DFT results

Within ωB97M-V/SMD//B3LYP-D4 with no outer waters, the neutral complex [Co(OH)2(H2O)4] in water (quartet state, octahedral geometry) is found to have a WBI(Co–OH) of 0.31 and a Wiberg bond index (WBI) of the Co–water bond of 0.11.